DFT results

compound; space group; system; theory; remark; surface energy σ [J m-2]
SnNiSc; Pnma, #62; (100) face, t_film = 6.6 Å; MACE-MPA-0 (machine-learned potential); -; 1.3
pyroxene ZnCaGe2O6; -; (001) face, t_film = 7.9 Å; PET-OMat-S (machine-learned potential); -; 0.7
Cd2Cu9Ca; P4/mbm, #127; (100) face, t_film = 4.1 Å; LDA; doubtful: it includes the strain energy of another functional's geometry; 1.9
CuFrF3; I4/mcm, #140; (100) face, t_film = 13.3 Å; vdW-DF2; -; 0.3
Ga4InAs5; I-4m2, #119; (100) face, t_film = 8.1 Å; vdW-DF3-opt1; doubtful: it includes the strain energy of another functional's geometry; 0.7
Mo3Hf2Si4; P21/c, #14; (010) face, t_film = 13.4 Å; PBEsol; -; 2.5
Cu4Ag5; Fmmm, #69; (010) face, t_film = 8.1 Å; MEAM (force field); -; 1.0
Ti4MoIr3; I4/mmm; (100) surface, 8.8 Å film; r2SCAN; -; 2.4